crystal	symmetry	method	calculated band gap [eV]
CoRuO<sub>5</sub>B	No. 14	r2SCAN+U	0.65